First-principles data

Task: estimate the r2SCAN+rVV10 result for NaAgRuBr6 (P-31c).
Answer: magnetic moment per atom 0.00 μB/atom

Q: What does r2SCAN give for Mg2AgAuGa (P21/m)?
A: The Ag 4d orbital occupancy per atom is 9.8, the occupied Ag 4d band centre relative to E<sub>F</sub> is -5.42 eV, the Au 5d orbital occupancy per atom is 9.7, the occupied Au 5d band centre relative to E<sub>F</sub> is -5.31 eV, the Ga 4s orbital occupancy per atom is 1.4 and the occupied Ga 4s band centre relative to E<sub>F</sub> is -6.44 eV.